First-principles data

Formula, Symmetry, Case, Theory, Remark, Result
In₆P₂AsSb₃, #156, -, PBEsol, without LO-TO splitting, highest phonon wavenumber at q = 0 (without LO–TO splitting) 307 cm-1
Ca2RhGaN, P4/mmm, -, HSE06, -, average volume per atom 18.9 A^3/atom
AuMg₂N, #166, -, PET-OMat-S (machine-learned potential), -, ΔH_f -0.59 eV atom⁻¹
TaNbSi3C5, P3m1, at 1.5 GPa, PBEsol+DMFT, -, calculated band gap E_g 0.00 eV
Ba2Ir2RhAuB4, C222, -, PBEsol, -, average volume per atom 17.2 A^3/atom
TaMoSi2As2, P4mm, -, PBEsol, -, bulk modulus B_0 178 GPa
InCa₃O, #221, -, WC, -, average volume per atom 22.4 A^3/atom
MgAg2SnS4, P-42m, -, PET-OMat-S (machine-learned potential), -, average volume per atom 24.4 A^3/atom
BaLa2InN, P4/mmm, -, PBEsol, -, ΔH_f -0.72 eV atom⁻¹
ordered Cd₀.₂₅Mg₀.₇₅S₀.₅Te₀.₅, #6, -, r2SCAN, -, lowest zone-center optical phonon frequency (negative if imaginary) 43.63 cm-1
B₄NPAs₂, #6, -, r2SCAN, -, ΔH_f -0.10 eV atom⁻¹
GaZn₂YMg, #119, -, HSE06, -, average volume per atom 19.6 A^3/atom
ZnCs₂F₄, #139, -, PET-MAD-S 1.6 (machine-learned potential), -, Voigt–Reuss–Hill shear modulus 15.80 GPa; VRH Young's modulus 41.35 GPa; elastic modulus C11 63.43 GPa; elastic modulus C12 27.02 GPa; elastic modulus C13 22.18 GPa; elastic modulus C33 56.41 GPa
ScInNa₂S₄, #164, -, PET-MAD-S 1.6 (machine-learned potential), -, bulk modulus B_0 53 GPa
IrTiGe, #216, -, PBEsol, -, ΔH_f -0.64 eV atom⁻¹
TaNbRu, Fmm2, -, PBEsol, -, average volume per atom 16.2 A^3/atom
CoRuV₆, #200, -, r2SCAN, -, electron-phonon coupling strength λ 0.390; 300 K electron mean free path 4.106 nm
ordered Cd₀.₄Hg₀.₆S₀.₂Te₀.₈, #8, -, PBEsol, -, average volume per atom 32.3 A^3/atom
NbYN₂, #194, -, HISS, without LO-TO splitting, highest phonon wavenumber at q = 0 (without LO–TO splitting) 719 cm-1
TiMoSi, P4/nmm, -, PBEsol, -, lowest zone-center optical phonon frequency (negative if imaginary) 144.5 cm-1
ordered YHf₀.₇₅Zr₀.₂₅Bi, #12, -, PBEsol, -, average volume per atom 25.4 A^3/atom
SnAuNi, #139, +0.75% uniaxial strain along [100], HISS+SOC, -, calculated band gap E_g 0.00 eV
BiCs₂SbN₂, #8, -, TM, -, electronic density of states near the Fermi level (within about 0.4 eV) 0.597 states/eV per atom
PtTa₅, #65, -, r²SCAN+SOC, -, electronic density of states near the Fermi level (within about 0.2 eV) 0.744 states/eV per atom